DFT results

| Compound | Symmetry | System | Theory | Remark | Formation energy [eV] |
|---|---|---|---|---|---|
| HfZr<sub>2</sub>Se<sub>3</sub>Te<sub>3</sub> | P3m1, No. 156 | neutral missing tellurium atom (site 2 of 3), relative to the pure elements, supercell of 36 atoms | r²SCAN+D3(BJ) | - | 3.17 |
| GaBNP | - | neutral Ga vacancy in a sheet, 32-atom cell, from the pure elements | GGA-PBEsol | - | 5.48 |
| InAl<sub>2</sub>NP<sub>2</sub> | I-4m2, No. 119 | neutral missing nitrogen atom, relative to the pure elements, supercell of 30 atoms | r2SCAN meta-GGA | - | 3.27 |
| Hf<sub>2</sub>S<sub>3</sub> | R-3, No. 148 | neutral missing sulfur atom, in the sulfur-rich limit, using a cell of 30 atoms | SevenNet-0 (machine-learned potential) | - | 3.90 |
| CsRbMg<sub>2</sub>Bi<sub>2</sub> | P4mm, No. 99 | neutral missing bismuth atom (site 2 of 2), relative to the pure elements, supercell of 48 atoms | HSE06 hybrid DFT | doubtful: it includes the strain energy of another functional's geometry | 3.15 |
| NbCoTe2 | P3m1 | neutral Nb-on-Te antisite (4-fold site), 36-atom cell, from the pure elements | r²SCAN+rVV10 | - | 4.32 |
| Cd<sub>7</sub>ZnSeTe<sub>7</sub> | R3m, No. 160 | neutral missing tellurium atom (site 6 of 7), relative to the pure elements, supercell of 48 atoms | r2SCAN meta-GGA | - | 2.78 |
| Bi<sub>2</sub>WO<sub>6</sub> (bismuth tungsten oxide) | P4<sub>2</sub>/mnm, No. 136 | neutral missing bismuth atom, relative to the pure elements, supercell of 36 atoms | HSE06 hybrid DFT | doubtful: it includes the strain energy of another functional's geometry | 4.77 |